Crystal  Space group  Functional  Shortest interatomic distance involving Sn [angstrom]
Si2Sn  Cm, no. 8  DFT-PBEsol  2.548
SSeSn  Cc, no. 9  PBE+D3(BJ)  2.431